Task: estimate the GGA-PBEsol result for an Ir(V)× center in Ir3VY2 in #166 (24-atom simulation cell, with respect to the elemental phases).
Answer: formation energy 0.55 eV